Simulation summary

Compound  Space group  Theory  Result
K4MnMo4O15  P-3  r2SCAN+U  √⟨u_c²⟩ of O at 298 K 0.127 Å; root mean square atomic displacement (O, ⊥ c, 298 K) 0.126 Å
potassium lutetium sulfide (KLuS2)  R-3m  DFT (r2SCAN)  √⟨u_c²⟩ of K at 298 K 0.109 Å; root mean square atomic displacement (K, ⊥ c, 298 K) 0.123 Å; √⟨u_c²⟩ of Lu at 298 K 0.091 Å; root mean square atomic displacement (Lu, ⊥ c, 298 K) 0.080 Å; √⟨u_c²⟩ of S at 298 K 0.090 Å; root mean square atomic displacement (S, ⊥ c, 298 K) 0.087 Å
Rb5SiO4(OH)  C2/m  DFT (r2SCAN)  RMS atomic displacement (Rb, a axis, 298 K) 0.135 Å; b-axis RMS displacement of Rb at 298 K 0.143 Å; √⟨u_c²⟩ of Rb at 298 K 0.138 Å; RMS atomic displacement (H, a axis, 298 K) 0.228 Å; b-axis RMS displacement of H at 298 K 0.158 Å; √⟨u_c²⟩ of H at 298 K 0.310 Å
AgScSeS  R3m  DFT (r2SCAN)  √⟨u_c²⟩ of S at 298 K 0.091 Å; root mean square atomic displacement (S, ⊥ c, 298 K) 0.102 Å
langasite-type Ba3Ga2Ge4O14  -  DFT (r2SCAN)  √⟨u_c²⟩ of Ba at 298 K 0.089 Å; root mean square atomic displacement (Ba, ⊥ c, 298 K) 0.080 Å; √⟨u_c²⟩ of Ga at 298 K 0.078 Å; root mean square atomic displacement (Ga, ⊥ c, 298 K) 0.074 Å; √⟨u_c²⟩ of Ge at 298 K 0.062 Å; root mean square atomic displacement (Ge, ⊥ c, 298 K) 0.067 Å
Y3CuSiS7  P63  DFT (r2SCAN)  √⟨u_c²⟩ of Y at 298 K 0.092 Å; root mean square atomic displacement (Y, ⊥ c, 298 K) 0.084 Å; √⟨u_c²⟩ of Cu at 298 K 0.131 Å; root mean square atomic displacement (Cu, ⊥ c, 298 K) 0.088 Å; √⟨u_c²⟩ of Si at 298 K 0.072 Å; root mean square atomic displacement (Si, ⊥ c, 298 K) 0.082 Å
ScAg2  I4/mmm  DFT (r2SCAN)  √⟨u_c²⟩ of Sc at 298 K 0.083 Å; root mean square atomic displacement (Sc, ⊥ c, 298 K) 0.087 Å; √⟨u_c²⟩ of Ag at 298 K 0.085 Å; root mean square atomic displacement (Ag, ⊥ c, 298 K) 0.104 Å
CaTm2S4  Pnma  DFT (r2SCAN)  RMS atomic displacement (Ca, a axis, 298 K) 0.095 Å; b-axis RMS displacement of Ca at 298 K 0.089 Å; √⟨u_c²⟩ of Ca at 298 K 0.105 Å; RMS atomic displacement (Tm, a axis, 298 K) 0.081 Å; b-axis RMS displacement of Tm at 298 K 0.075 Å; √⟨u_c²⟩ of Tm at 298 K 0.092 Å
NiPdGe  P4/nmm  DFT (r2SCAN)  √⟨u_c²⟩ of Ni at 298 K 0.077 Å; root mean square atomic displacement (Ni, ⊥ c, 298 K) 0.072 Å; √⟨u_c²⟩ of Pd at 298 K 0.072 Å; root mean square atomic displacement (Pd, ⊥ c, 298 K) 0.090 Å; √⟨u_c²⟩ of Ge at 298 K 0.066 Å; root mean square atomic displacement (Ge, ⊥ c, 298 K) 0.078 Å
hcp Zn  P63/mmc  DFT (r2SCAN)  √⟨u_c²⟩ of Zn at 298 K 0.154 Å; root mean square atomic displacement (Zn, ⊥ c, 298 K) 0.091 Å
ordered K0.25Li0.75BO2  R-3  DFT (r2SCAN)  √⟨u_c²⟩ of O at 298 K 0.092 Å; root mean square atomic displacement (O, ⊥ c, 298 K) 0.088 Å
Tb3Mn2C6  P63/m  DFT (r2SCAN)  √⟨u_c²⟩ of Tb at 298 K 0.069 Å; root mean square atomic displacement (Tb, ⊥ c, 298 K) 0.069 Å; √⟨u_c²⟩ of Mn at 298 K 0.068 Å; root mean square atomic displacement (Mn, ⊥ c, 298 K) 0.064 Å; √⟨u_c²⟩ of C at 298 K 0.081 Å; root mean square atomic displacement (C, ⊥ c, 298 K) 0.075 Å
Ga2VMoO6  C2/c  r2SCAN+U  RMS atomic displacement (Mo, a axis, 298 K) 0.065 Å; b-axis RMS displacement of Mo at 298 K 0.064 Å; √⟨u_c²⟩ of Mo at 298 K 0.068 Å; RMS atomic displacement (O, a axis, 298 K) 0.086 Å; b-axis RMS displacement of O at 298 K 0.086 Å; √⟨u_c²⟩ of O at 298 K 0.082 Å
Ca4AsNTe  Cmcm  r2SCAN+rVV10  RMS atomic displacement (N, a axis, 298 K) 0.076 Å; b-axis RMS displacement of N at 298 K 0.102 Å; √⟨u_c²⟩ of N at 298 K 0.076 Å; RMS atomic displacement (Te, a axis, 298 K) 0.094 Å; b-axis RMS displacement of Te at 298 K 0.083 Å; √⟨u_c²⟩ of Te at 298 K 0.094 Å
LiInSi2O6  C2/c  DFT (r2SCAN)  RMS atomic displacement (Si, a axis, 298 K) 0.064 Å; b-axis RMS displacement of Si at 298 K 0.072 Å; √⟨u_c²⟩ of Si at 298 K 0.061 Å; RMS atomic displacement (O, a axis, 298 K) 0.082 Å; b-axis RMS displacement of O at 298 K 0.095 Å; √⟨u_c²⟩ of O at 298 K 0.080 Å
nickel formate dihydrate (C2H6NiO6)  P21/c  r2SCAN+U+rVV10  RMS atomic displacement (C, a axis, 298 K) 0.121 Å; b-axis RMS displacement of C at 298 K 0.125 Å; √⟨u_c²⟩ of C at 298 K 0.133 Å; RMS atomic displacement (O, a axis, 298 K) 0.122 Å; b-axis RMS displacement of O at 298 K 0.144 Å; √⟨u_c²⟩ of O at 298 K 0.132 Å
InAlSb2  P-4m2  r2SCAN+rVV10  √⟨u_c²⟩ of In at 298 K 0.117 Å; root mean square atomic displacement (In, ⊥ c, 298 K) 0.119 Å; √⟨u_c²⟩ of Al at 298 K 0.113 Å; root mean square atomic displacement (Al, ⊥ c, 298 K) 0.112 Å; √⟨u_c²⟩ of Sb at 298 K 0.107 Å; root mean square atomic displacement (Sb, ⊥ c, 298 K) 0.107 Å
La2NTeF  I-4m2  DFT (r2SCAN)  √⟨u_c²⟩ of F at 298 K 0.112 Å; root mean square atomic displacement (F, ⊥ c, 298 K) 0.084 Å
La5Pt2O12  C2/m  DFT (r2SCAN)  RMS atomic displacement (La, a axis, 298 K) 0.068 Å; b-axis RMS displacement of La at 298 K 0.069 Å; √⟨u_c²⟩ of La at 298 K 0.072 Å; RMS atomic displacement (Pt, a axis, 298 K) 0.058 Å; b-axis RMS displacement of Pt at 298 K 0.053 Å; √⟨u_c²⟩ of Pt at 298 K 0.063 Å
KBS2O8  P4/ncc  DFT (r2SCAN)  √⟨u_c²⟩ of O at 298 K 0.116 Å; root mean square atomic displacement (O, ⊥ c, 298 K) 0.119 Å
LaTiSbO6  P312  DFT (r2SCAN)  √⟨u_c²⟩ of La at 298 K 0.068 Å; root mean square atomic displacement (La, ⊥ c, 298 K) 0.095 Å; √⟨u_c²⟩ of Ti at 298 K 0.092 Å; root mean square atomic displacement (Ti, ⊥ c, 298 K) 0.068 Å; √⟨u_c²⟩ of Sb at 298 K 0.074 Å; root mean square atomic displacement (Sb, ⊥ c, 298 K) 0.063 Å
Mg2Sn3O8  C2/m  DFT (r2SCAN)  RMS atomic displacement (O, a axis, 298 K) 0.081 Å; b-axis RMS displacement of O at 298 K 0.075 Å; √⟨u_c²⟩ of O at 298 K 0.075 Å
YAu  Cmcm  DFT (r2SCAN)  RMS atomic displacement (Y, a axis, 298 K) 0.093 Å; b-axis RMS displacement of Y at 298 K 0.093 Å; √⟨u_c²⟩ of Y at 298 K 0.095 Å; RMS atomic displacement (Au, a axis, 298 K) 0.107 Å; b-axis RMS displacement of Au at 298 K 0.095 Å; √⟨u_c²⟩ of Au at 298 K 0.088 Å
Ba2Ni(OH)6  P21/c  r2SCAN+U  RMS atomic displacement (O, a axis, 298 K) 0.123 Å; b-axis RMS displacement of O at 298 K 0.123 Å; √⟨u_c²⟩ of O at 298 K 0.118 Å; RMS atomic displacement (H, a axis, 298 K) 0.177 Å; b-axis RMS displacement of H at 298 K 0.186 Å; √⟨u_c²⟩ of H at 298 K 0.169 Å